NaSn3 [Pm-3m] by PBEsol → lowest optical phonon at the zone centre (negative if imaginary) 57.21 cm⁻¹
HfTaMoC3 [P-3m1], under 5 GPa by r²SCAN → density of states within about 0.4 eV of the Fermi level 0.330 states/eV per atom